DFT results

formula	case	method	remark	trap energy ET − EV for the +3/+2 transition, with respect to the a-In2O3 valence band [eV]	trap energy ET − EV for the +2/0 transition, with respect to the a-In2O3 valence band [eV]
single oxygen vacancy flanked by 2 N that substitute for 2 O, near the interface of amorphous HfO2 on amorphous In2O3	a-HfO2 side of interface 1, d = 5.4 Å	TASK	one site in one model; a nearby site is lower; a lower state of another sort isn't counted; includes a wider rearrangement of the stack; the same calculation in HSE06 missed its lab check	1.95	2.02